reduced-density amorphous InGaZnO4 (ρ = 5.53 g cm⁻³), O atom (neighbours Ga at 1.83 Å (which has 4 O), In at 2.14 Å (6 O), Zn at 2.15 Å (4 O), In at 2.59 Å (5 O)), pristine, quenched model 7 / DFT (r2SCAN) (remark: not checked against measurements; a learned potential made the glass) / initial-state O 1s binding-energy shift (relative to its element's mean in the defect-free film): 0.23 eV